Computed values

r2SCAN+rVV10 gives TlCuPuSe3 in Cmcm a Nv at 300 K of 1.7e+20 cm⁻³, a valence-band separation Ev1 − Ev2 within the VBM spin channel of 0.03 eV and an energy distance to the opposite-spin VBM of 0.10 eV.
r2SCAN+U predicts that Fe3TiV2(PO4)6 in P1 has a Nv at 300 K of 9.1e+20 cm⁻³, a valence-band separation Ev1 − Ev2 within the VBM spin channel of 0.05 eV and an energy distance to the opposite-spin VBM of 2.08 eV.
r2SCAN+U gives LaCr4Am3O12 in Pm a Nv at 300 K of 1.3e+20 cm⁻³, a valence-band separation Ev1 − Ev2 within the VBM spin channel of 0.04 eV and an energy distance to the opposite-spin VBM of 0.98 eV.
r2SCAN+U+rVV10 gives KBaFe2Br8 in P1 a Nv at 300 K of 5.2e+20 cm⁻³, a valence-band separation Ev1 − Ev2 within the VBM spin channel of 0.69 eV and an energy distance to the opposite-spin VBM of 0.57 eV.
DFT (r2SCAN) gives CsLiPu2F8 in P2/m a Nv at 300 K of 1.2e+21 cm⁻³ and a valence-band separation Ev1 − Ev2 within the VBM spin channel of 0.00 eV.
DFT (r2SCAN) predicts that La2AmO5 in C2/c has a Nv at 300 K of 8.1e+20 cm⁻³, a valence-band separation Ev1 − Ev2 within the VBM spin channel of 0.00 eV and an energy distance to the opposite-spin VBM of 1.44 eV.
r2SCAN+U predicts that K2InUBr6 in C2/m has a Nv at 300 K of 9.4e+20 cm⁻³, a valence-band separation Ev1 − Ev2 within the VBM spin channel of 0.00 eV and an energy distance to the opposite-spin VBM of 1.21 eV.
r2SCAN+U+rVV10 predicts that molybdenum pentafluoride (MoF5) in C2/c has a Nv at 300 K of 1.2e+21 cm⁻³, a valence-band separation Ev1 − Ev2 within the VBM spin channel of 0.00 eV and an energy distance to the opposite-spin VBM of 2.48 eV.